We ran r²SCAN on trigonal Ca2MnAl2GeSi2 (space group P3m1) and found that its maximum local magnetic moment is 3.81 Bohr magnetons, its magnetization is 0.00 T, its magnitude of the spin polarisation of the Fermi-level density of states is 0.00 % and its magnetic energy difference ΔE = E_other − EFM (lowest-energy other order) is -6 meV per magnetic atom.

We ran r2SCAN+D4 on trigonal La5Pt2Bi3Sb2 (space group P-3m1) and found that its density ρ is 8.81 g/cm³, its E_compound − E_competing phases is 6 meV/atom and its D(EF) is 0.11 per eV per atom.

When tetragonal CuMg32V7O40 (space group P4/m) is calculated with r2SCAN+U, the average volume per atom is 9 Å3/atom.

When tetragonal Ge3SiO8 (space group P-42_1m) is calculated with HSE06, the computed E_gap is 4.4 eV.

When cubic Tl3AsTe3 (space group P2_13) is calculated with HSE06, the computed E_gap is 0.9 eV.

We ran r²SCAN on monoclinic Cs3InO3(11-1) (space group C2/m) and found that its adsorption energy of the undissociated H2 molecule with the r²SCAN meta-GGA is -0.15 eV.

When monoclinic Sm2CdPdO6 (space group P2_1/c) is calculated with the study of doping limits (r2SCAN, against HSE06's band edges), the p-type doping limit relative to the valence band maximum is 1.11 eV, the n-type doping limit (E_CBM − EF) is 0.92 eV and the lower of the n-type and p-type doping limits is 0.92 eV.

When NaRuO3 (space group Pn-3) is calculated with r²SCAN, the formation energy per atom is -1.4 eV/atom.

When orthorhombic RbLiO (space group Pnma) is calculated with HSE06, the computed minimum direct band gap is 3.90 eV and the computed electronic band gap Eg with SOC included is 3.85 eV.

When rhombohedral TiTa6Fe6(11-20) (space group R-3m) is calculated with r²SCAN, the electron work function is 4.2 eV.

When monoclinic Ag3RhF6 (space group C2/m) is calculated with r²SCAN, the density ρ is 6.51 g/cm³, the E_compound − E_competing phases is -28 meV/atom and the energy of cohesion is 3.39 eV/atom.

When Cu3Ta2O8 (space group P-1) is calculated with r²SCAN, the maximum local magnetic moment is 0.68 Bohr magnetons, the magnetization is 0.00 T and the magnetic energy difference ΔE = E_other − EFM (lowest-energy other order) is -9 meV per magnetic atom.

When orthorhombic KCu2NiO6 (space group Cmcm) is calculated with r²SCAN, the average volume per atom is 13 Å3/atom.

When a neutral O monovacancy in monoclinic MnSiAs2O6 (space group P2_1/c) is calculated with r2SCAN+U, the net moment change per monovacancy (ΔM_vac) is 0.00 Bohr magnetons.

We ran r²SCAN on SrY11Zn2S10 (space group P21/m) and found that its average volume per atom is 22 Å3/atom.

We ran r²SCAN on trigonal Pt2ThO6 (space group P-31m) and found that its magnetic moment per atom is 0.0 μ_B/atom.

We ran r2SCAN+rVV10 on monoclinic Tl5Cu4Sc10Se4S16(001) (space group P2/m) and found that its surface energy γ is 0.2 J/m2.

When trigonal Ti28Au12Si2C21(0001) (space group P-3) is calculated with the study of adsorption in HSE06+D4 (starting from r2SCAN's structures), the energy of adsorption of hydrogen from D4-corrected HSE06 is -0.47 eV, the energy of adsorption of chlorine from D4-corrected HSE06 is -1.14 eV and the E_ads(H) − E_ads(Cl) (HSE06+D4) is 0.67 eV.

We ran r²SCAN on monoclinic CaGe (space group P2_1/c) and found that its density ρ is 3.81 g/cm³, its E_compound − E_competing phases is 72 meV/atom and its energy of cohesion is 3.67 eV/atom.

When Ag2CuSeBr2 (space group Imm2) is calculated with r²SCAN, the average volume per atom is 26 Å3/atom.

When rhombohedral Zr3WRe5 (space group R-3) is calculated with r²SCAN, the computed E_gap is 0.0 eV.

We ran r²SCAN on hexagonal CsSc3O5 (space group P-6m2) and found that its computed E_gap is 3.4 eV.

When orthorhombic CoTeSe (space group Pbca) is calculated with r²SCAN, the K0 is 80 GPa.

When orthorhombic B2O3 (space group Pbcn) (ion: Cu, by: interstitial, directions: 1) is calculated with a search for hops corrected in HSE06 (with a learned potential, which alone relaxed some or all structures), the HSE06-calculated migration energy Em of Cu_i along the easiest route is 0.52 eV.

When monoclinic Mg3Zn12GeF32 (space group C2) is calculated with r2SCAN+rVV10, the formation energy per atom is -2.8 eV/atom.

We ran r²SCAN on RuBO3 (space group R-3c) and found that its average volume per atom is 9 Å3/atom.

We ran r²SCAN on tetragonal Ta7Ga2(001) (space group I4/mmm) and found that its surface energy γ is 0.9 J/m2.

When orthorhombic TlAsO4(112) (space group Cmcm) is calculated with r2SCAN+rVV10 (remark: about 0.7 eV more on a face of like energy; a learned potential puts a cut that couldn't be used 0.05 J/m² lower), the ionization potential (semilocal DFT) is 7.98 eV and the electron affinity (semilocal DFT) is 6.88 eV.

When orthorhombic CaCO3·H2O (space group Cmcm) is calculated with the RPA on parting layers (on PBEsol's orbitals, with r2SCAN+rVV10's spacing and relaxation), the RPA exfoliation energy is 60.8 meV/Å².

When tetragonal Nb4CoGa(211) (space group P4/mcc) (non-spin-polarized) is calculated with r²SCAN, the surface energy γ is 2.4 J/m2.

We ran learned potential, on a structure that it relaxed and DFT didn't on tetragonal Hf2Zr4Ru5Pt2(001) (space group I4/mmm) (slab: large) and found that its H adsorption energy from a machine-learned potential (geometry optimized with that potential, not DFT) is -0.39 eV, its MLIP adsorption energy of OH at the MLIP-relaxed geometry, without DFT relaxation is -0.07 eV and its machine-learning force field (MLFF) ΔE_ads(H) − ΔE_ads(OH) after MLFF relaxation with no DFT refinement is -0.32 eV.

We ran HSE06 on rhombohedral MgNi7Hf4O16 (space group R-3m) and found that its formation energy per atom is -2.4 eV/atom.